Task: estimate the DFT-r2SCAN result for Ir4MgLa (space group F-43m, #216).
Answer: electric field gradient V_zz at La 0.00 ×10²¹ V/m² and electric field gradient V_zz at Mg 0.00 ×10²¹ V/m²

Task: estimate the r2SCAN+rVV10 result for SnGeS3 (space group P21/c).
Answer: effective mass of electrons 1.00 mₑ

Q: What does DFT-r2SCAN give for In6Zn7 (space group R-3m, #166)?
A: The ε_1 at 633 nm is -34 and the optical dielectric constant (imaginary part, 633 nm) is 29.

Task: estimate the DFT-r2SCAN result for Co5Fe6Mn (space group Cmmm, #65).
Answer: manganese site moment 3.08 Bohr magnetons

Q: What does DFT-r2SCAN give for MgFe3Ru3P4 (space group P-6m2)?
A: The bare plasma frequency ω_pl is 1.76 eV, the RMS Fermi velocity is 1.63 ×10⁵ m/s, the ρλ is 30.0 ×10⁻¹⁶ Ω m², the minimum plasma frequency is 1.49 eV, the max. plasma freq. is 2.20 eV and the best-axis ρλ is 21.3 ×10⁻¹⁶ Ω m².

Q: What does DFT-r2SCAN give for RbSbBrF3 (space group P-1)?
A: The effective mass of electrons is 0.98 mₑ.

Q: What does DFT-r2SCAN give for La4PNS2 (space group P2/m)?
A: The average Bader volume of La is 22.1 Å³, the average Bader volume of P is 29.5 Å³, the average Bader volume of N is 19.5 Å³ and the average Bader volume of S is 28.9 Å³.

Q: What does r2SCAN+rVV10 give for Ag2I2Cl5 (space group C2/m, #12)?
A: The electronic DOS at the Fermi energy is 0.39 per eV per atom.

Task: estimate the r2SCAN+rVV10 shifted to the HSE06 gap result for YNH3Br3 (space group P-1, #2).
Answer: long-wavelength refractive index 1.79, optical dielectric constant 3.20, index of refraction at 589 nm 1.83, long-wavelength birefringence 0.051, birefringence value (Δn) at λ = 589 nm 0.056 and V_d 30

Q: What does DFT-r2SCAN give for Bi3Ag3GeS8 (space group R-3m, #166)?
A: The electric field gradient V_zz at Ge is -0.72 ×10²¹ V/m², the η of the EFG at Ge is 0.00, the magnitude of the Ge quadrupole coupling constant is 3.40 MHz and the max. NQR freq. (Ge) is 0.567 MHz.

Q: What does r2SCAN+U give for UGa2NaI8 (space group P2/m, #10)?
A: The net magnetization is 0.00 μB/atom.

Q: What does DFT-r2SCAN give for Ni3Ge2 (space group Pnma, #62)?
A: The average Bader volume of Ni is 11.1 Å³ and the average Bader volume of Ge is 14.5 Å³.

Q: What does DFT-r2SCAN give for Ti4Ta3 (space group P21/m)?
A: The Ti 3d electron count per atom (filled states) is 2.9, the band center ε_3d − E_F of occupied Ti states is -1.23 eV, the Ta 5d electron count per atom (filled states) is 4.1 and the band center ε_5d − E_F of occupied Ta states is -1.73 eV.

Task: estimate the DFT-r2SCAN result for Au3PtHf2 (space group P4mm, #99).
Answer: calculated E_g (with SOC) 0.00 eV

Task: estimate the DFT-r2SCAN result for Ta3InO9 (space group Pnma, #62).
Answer: mean atoms-in-molecules (AIM) charge on In 2.07 e, mean atoms-in-molecules (AIM) charge on Ta 3.04 e and mean atoms-in-molecules (AIM) charge on O -1.24 e

Task: estimate the DFT-r2SCAN result for SnHf4GeN2 (space group P-6m2, #187).
Answer: calculated E_gap 0.00 eV

Task: estimate the r2SCAN+rVV10 result for AuMnTe4 (space group P2/m, #10).
Answer: bare plasma frequency ω_pl 3.02 eV, RMS Fermi velocity 5.64 ×10⁵ m/s, ρλ 32.2 ×10⁻¹⁶ Ω m², minimum plasma frequency 2.71 eV, max. plasma freq. 3.31 eV and best-axis ρλ 27.0 ×10⁻¹⁶ Ω m²

Task: estimate the DFT-r2SCAN result for Nb2VSi2 (space group P4/mbm).
Answer: shortest Si–Si bond length 2.39 Å, shortest Nb–Si distance 2.54 Å and shortest V–Si distance 2.57 Å

Task: estimate the DFT-r2SCAN result for Ag3CaGe2 (space group Immm, #71).
Answer: bare intraband plasma frequency ħω_p 4.25 eV, lowest of the three principal unscreened plasma energies 3.52 eV, energy of the lowest-lying plasmon 12.12 eV, solar energy absorption of an opaque layer 44 %, fraction of daylight transmitted by a 10-nm-thick film 33 % and width of the energy range where the principal components of Re ε differ in sign 0.00 eV

Q: What does r2SCAN+rVV10 give for BaAuBi2 (space group Cmcm)?
A: The ε_1 at 633 nm is 2.4 and the optical dielectric constant (imaginary part, 633 nm) is 13.

Q: What does DFT-r2SCAN give for BaSc2Pd9 (space group R-3m)?
A: The magnitude of the Sc quadrupole coupling constant is 2.66 MHz and the max. NQR freq. (Sc) is 0.570 MHz.

Q: What does DFT-r2SCAN give for IrNi5 (space group Amm2, #38)?
A: The (ρλ)_max (worst transport axis) is 11.8 ×10⁻¹⁶ Ω m² and the transport spin polarisation is 48 %.

Task: estimate the DFT-r2SCAN result for IrLi2NaCl6 (space group R3, #146).
Answer: in-plane (ab) electron effective mass 6.1 mₑ and electron mass parallel to the c-axis 4.0 mₑ

Task: estimate the r2SCAN+U result for CoRaPoO6 (space group C2, #5).
Answer: m_n* at 10° to the bc-plane normal 5.4 mₑ, electron effective mass along the b axis 20 mₑ and electron effective mass at 10° from the c axis 22 mₑ